We ran r2SCAN meta-GGA on F2KOSc (P4/mmm, #123) and found that its volume is 14.1 Å³ per atom.
When RbAu (Pm-3m) is calculated with r2SCAN+rVV10, the calculated band gap is 0.36 eV.
When AlMn (I4_1/amd, #141) is calculated with r2SCAN meta-GGA, the spin polarisation of the current, negative for the minority spin is 54 %, the lowest plasma frequency of any direction is 3.52 eV, the highest plasma frequency of any direction is 5.09 eV, the resistivity times mean free path is 15.5 10⁻¹⁶ Ω m², the resistivity times mean free path, along the best axis is 14.1 10⁻¹⁶ Ω m² and the resistivity times mean free path, along the worst axis is 19.3 10⁻¹⁶ Ω m².
We ran r2SCAN meta-GGA on Lu2ZrWRu4 (R-3m) and found that its shear modulus is 85 GPa and its Young's modulus is 221 GPa.